{"formula": "CaLaMg2Au4", "sg": "P4/mmm", "xc": "r2SCAN", "theoretical band gap with spin-orbit coupling [eV]": 0.00}
{"formula": "SnLa4Te2S", "sg": "Imma, no. 74", "xc": "HSE06", "theoretical band gap with spin-orbit coupling [eV]": 0.00}